{"formula": "MoN", "sg": "Pnma", "case": "S_i diffusion, kick-out configuration with S in place of N at the energy minimum, transport along the fastest axis [010]", "xc": "PBEsol + harmonic transition-state theory on rescaled r2SCAN geometries and vibrations", "remark": "not checked against measurements; the small cell strains the interstitial, raising its energy; the barrier along one axis is at rougher settings; a lower path may have been missed; most of the impurity would be trapped at vacancies, so a measured diffusivity would be lower", "log₁₀[D(100 °C)/(m² s⁻¹)]": -68.9, "log₁₀[D(400 °C)/(m² s⁻¹)]": -41.2, "log₁₀[D(800 °C)/(m² s⁻¹)]": -28.4, "activation energy for diffusion from the Arrhenius slope at 400 °C [eV]": 4.60, "log₁₀ of the diffusivity prefactor in m²/s at 400 °C": -6.8}